compound, functional, remark, thermochemical threshold energy at 0 K [eV]
the gas-phase dissociative electron attachment e⁻ + SnH(NMe2) → SnH + NMe2⁻, CCSD(T)//ωB97X-D3(BJ), not checked against measurements, 2.27